{"formula": "SiO₂ on a 4H-SiC(112̄0) substrate", "case": "O atom (bonded to 3 Si at 1.79 to 1.84 Å; 0.3 Å from the defect's centre; 1.0 Å into the 4H-SiC from the interface) at a C vacancy (charge +2; 0.8 Å into the 4H-SiC from the interface) in a stack", "xc": "HSE06 ΔSCF", "remark": "atoms' shifts narrowly missed their lab check; one small model of the interface; atoms move off their sites", "O 1s core-level shift relative to the same atom in the defect-free structure [eV]": 2.72}
{"formula": "hydroxyl-covered hexagonal La₂O₃(0001) bearing 10.0 OH groups per square nanometer", "case": "surface O atom (bonded to 5 La; 3.3 Å below the adsorbate-free surface's top heavy atom; one of 2 alike) beside reacted H2S (split into SH (on La) and H (on O)), at a coverage of 0.83/nm²", "xc": "PBEsol ΔSCF on r²SCAN+rVV10 geometries", "remark": "its lab check passed, but had no case like this; one of several forms of this termination; the surface is metastable, as it has a lower form; the substrate's O line converged slowly; other products may be lower; a little less sure, as it converged slowly", "XPS chemical shift of O 1s from the substrate component [eV]": -0.23}
{"formula": "HfO₂(1̄11) (monoclinic, hydroxylated, 2.3 terminal OH nm⁻² + 2.3 bridging OH nm⁻²)", "case": "O atom (in C5CrO5; bonded to C; O-C 1.15 Å) of the adsorbed product of the step Cr(CO)6 → Cr(CO)5* + CO, at a coverage of 0.76/nm²", "xc": "PBEsol ΔSCF on r²SCAN+rVV10 geometries", "remark": "not checked against measurements; the product may have lower forms; less sure, as electrons probably drifted into a level that the hole pulls down", "ΔBE(O 1s) vs. O bonded to C in Cr(CO)₆(g) [eV]": -1.84}
{"formula": "anatase TiO₂(001) hydroxylated to 4.7 terminal OH groups/nm²", "case": "O atom (bonded to C, and to Ti of the surface; accepting an H bond from O) of intact adsorbed acetylacetone (enol), at a coverage of 0.78/nm²", "xc": "r²SCAN ΔSCF on r²SCAN+rVV10 geometries", "remark": "not checked against measurements; the real surface's full reconstruction is left out", "shift in oxygen 1s binding energy from that of oxygen bonded to carbon in acetylacetone vapor [eV]": 0.37, "initial-state part of the O 1s shift (relative to O bonded to C in gaseous Hacac) [eV]": 1.77, "O 1s CLS, final-state (screening) term, relative to O bonded to C in gaseous Hacac [eV]": -1.40}
{"formula": "non-crystalline Al₂O₃ layer over a non-crystalline SiO₂ underlayer", "case": "O atom (bonded to 3 Al at 1.78 to 1.88 Å; 2.5 Å from the defect's centre; 3.1 Å into the amorphous Al2O3 from the interface) at an O vacancy (charge 0; 3.7 Å into the amorphous Al2O3 from the interface) in a stack", "xc": "HSE06 ΔSCF", "remark": "atoms' shifts narrowly missed their lab check; one small model of the interface", "O 1s chemical shift from the average binding energy in the bulk-like region of the amorphous Al₂O₃ in the absence of the defect [eV]": -0.44}
{"formula": "amorphous In-Ga-Zn oxide (In:Ga:Zn = 5:1:6)", "case": "O atom (neighbours Ga at 1.88 Å (which has 4 O), Ga at 1.88 Å (4 O), In at 2.37 Å (5 O), In at 2.48 Å (6 O); 2.46 Å from the defect) at interstitial H (charge -1; as H on metal; nearest metals In at 1.8 Å, Ga at 2.2 Å, Zn at 2.6 Å, Zn at 2.7 Å and Ga at 2.9 Å)", "xc": "HSE06 ΔSCF on r²SCAN geometries", "remark": "not checked against measurements; a learned potential made the glass; usually not the lowest form at this charge; without the cell's charged background, about 0.2 eV higher per unit of positive charge", "core-electron binding energy shift ΔCEBE of O 1s from the O mean in the defect-free film [eV]": 0.68}
{"formula": "amorphous InGaZnO4 of low density (4.75 g/cm³)", "case": "O atom (neighbours In at 2.08 Å (which has 4 O), In at 2.10 Å (4 O), In at 2.17 Å (5 O); 2.58 Å from the defect) at an O vacancy holding one H (charge +1; as H on metal; the missing O was bonded to 2 In and 1 Ga; nearest metals Ga at 1.7 Å, In at 2.2 Å, In at 2.3 Å, Ga at 3.0 Å and Zn at 3.1 Å)", "xc": "r²SCAN ΔSCF", "remark": "not checked against measurements; a learned potential made the glass; without the cell's charged background, about 0.2 eV higher per unit of positive charge", "core-electron binding energy shift ΔCEBE of O 1s from the O mean in the defect-free film [eV]": -0.11}
{"formula": "amorphous oxide of In and Ga in the atomic ratio 2:1", "case": "O atom (neighbours Ga at 1.92 Å (which has 6 O), In at 2.19 Å (5 O), In at 2.22 Å (6 O), In at 2.27 Å (6 O); 3.49 Å from the defect) at an O vacancy holding one H (charge +1; as H on metal; the missing O was bonded to 2 In and 2 Ga; nearest metals In at 1.9 Å, Ga at 2.0 Å, In at 2.1 Å, Ga at 2.9 Å and Ga at 3.6 Å)", "xc": "HSE06 ΔSCF on r²SCAN geometries", "remark": "not checked against measurements; a learned potential made the glass; includes a lasting rearrangement of the glass; without the cell's charged background, about 0.2 eV higher per unit of positive charge", "core-electron binding energy shift ΔCEBE of O 1s from the O mean in the defect-free film [eV]": -0.45}
{"formula": "amorphous oxide with a metal composition of In:Ga:Zn = 1:4:1", "case": "O atom (neighbours Ga at 1.83 Å (which has 4 O), Ga at 1.99 Å (5 O), Zn at 2.09 Å (4 O); 3.23 Å from the defect) at an O vacancy (charge 0; the missing O was bonded to 2 Ga and 1 Zn; nearest metals Zn at 1.3 Å, Ga at 1.5 Å, Ga at 2.9 Å, Ga at 3.2 Å and Ga at 3.3 Å)", "xc": "LAK ΔSCF on r²SCAN geometries", "remark": "not checked against measurements; a learned potential made the glass", "core-electron binding energy shift ΔCEBE of O 1s from the O mean in the defect-free film [eV]": -0.44}
{"formula": "amorphous oxide with a metal composition of In:Ga:Zn = 1:3:6", "case": "O atom (neighbours Zn at 1.92 Å (which has 4 O), Zn at 1.92 Å (4 O), Zn at 1.96 Å (4 O), In at 2.15 Å (6 O); 2.64 Å from the defect) at an O vacancy (charge +2; the missing O was bonded to 1 Ga and 2 Zn; nearest metals Zn at 2.3 Å, Zn at 2.4 Å, Ga at 2.5 Å, Zn at 2.9 Å and Ga at 3.0 Å)", "xc": "r²SCAN ΔSCF", "remark": "not checked against measurements; a learned potential made the glass; without the cell's charged background, about 0.2 eV higher per unit of positive charge", "core-electron binding energy shift ΔCEBE of O 1s from the O mean in the defect-free film [eV]": 0.19}
{"formula": "non-crystalline Al₂O₃ layer over a non-crystalline InGaZn₄O₇ underlayer", "case": "O atom (bonded to 3 Zn at 2.00 to 2.07 Å and 1 In at 2.17 Å; 6.0 Å from the defect's centre; 6.9 Å into the amorphous InGaZn4O7 from the interface) at N on O's site with added H (charge +3; spin moment 1 μB; 5.8 Å into the amorphous InGaZn4O7 from the interface) in a stack", "xc": "PBEsol ΔSCF on HSE06 geometries", "remark": "atoms' shifts narrowly missed their lab check; one small model of the interface; the mean of any spin-split line; includes a wider rearrangement of the stack; atoms move off their sites", "O 1s core-level shift relative to the same atom in the defect-free structure [eV]": 0.55}
{"formula": "β-gallia", "sg": "C2/m", "case": "zinc at the gallium position complexed with an oxygen vacancy (Zn(Ga)–V(O)), charge -1, on the O site with 3 Ga at 1.84 to 1.94 Å and the Ga site with 6 O at 1.94 to 2.07 Å, atom: O with 3 Ga at 1.85 to 2.03 Å and 1 Zn at 2.06 Å, 2.1 Å from the defect", "xc": "HSE06 ΔSCF on r²SCAN geometries", "remark": "such values missed their lab check", "ΔEB(O 1s) relative to the same site in the perfect lattice [eV]": -0.58, "O 1s core-level binding energy shift relative to the average over O sites in the perfect crystal [eV]": -0.48}
{"formula": "a-Al₂O₃/bixbyite In₂O₃(001)", "case": "O atom (bonded to 2 Al at 1.70 to 1.72 Å with an angle of 132°; 2.9 Å from the defect's centre; 4.7 Å into the amorphous Al2O3 from the interface) at an O vacancy (charge +2; 1.9 Å into the amorphous Al2O3 from the interface) in a stack", "xc": "PBEsol ΔSCF on HSE06 geometries", "remark": "atoms' shifts narrowly missed their lab check; one small model of the interface; includes a wider rearrangement of the stack", "O 1s core-level shift relative to the same atom in the defect-free structure [eV]": -1.35, "O 1s binding-energy shift excluding final-state screening, vs. the same atom with no defect [eV]": -1.33, "final-state (screening) contribution to the O 1s binding energy shift relative to the same atom in the defect-free structure [eV]": -0.02}
{"formula": "Si4O5N2 on Si(001)", "case": "O atom (bonded to 2 Si at 1.60 to 1.61 Å with an angle of 142°; 3.5 Å from the defect's centre; 4.2 Å into the amorphous Si4O5N2 from the other interface) at an N dangling bond (backed by two Si) with O in place of the N (charge 0; 3.6 Å into the amorphous Si4O5N2 from the interface) in a stack", "xc": "HSE06 ΔSCF", "remark": "atoms' shifts narrowly missed their lab check; one small model of the interface", "O 1s chemical shift from the average binding energy in the bulk-like region of the amorphous Si₄O₅N₂ in the absence of the defect [eV]": -0.20}
{"formula": "amorphous Al2O3 on amorphous InGaZnO4", "case": "O atom (bonded to 4 Al at 1.84 to 2.15 Å; 2.8 Å from the defect's centre; 3.2 Å into the amorphous Al2O3 from the interface) at In on Al's site (charge 0; 1.4 Å into the amorphous Al2O3 from the interface) in a stack", "xc": "r²SCAN ΔSCF on HSE06 geometries", "remark": "atoms' shifts narrowly missed their lab check; one small model of the interface; includes a wider rearrangement of the stack; atoms move off their sites", "O 1s core-level shift relative to the same atom in the defect-free structure [eV]": 0.29}
{"formula": "non-crystalline HfO₂ layer over a non-crystalline In₂O₃ underlayer", "case": "O atom (bonded to 3 In at 2.08 to 2.19 Å; 3.0 Å from the defect's centre; 3.1 Å into the amorphous In2O3 from the interface) at an In vacancy with added 3 H (charge +2; 3.5 Å into the amorphous In2O3 from the interface) in a stack", "xc": "r²SCAN ΔSCF on HSE06 geometries", "remark": "atoms' shifts narrowly missed their lab check; one small model of the interface; includes a wider rearrangement of the stack", "O 1s core-level shift relative to the same atom in the defect-free structure [eV]": 0.17}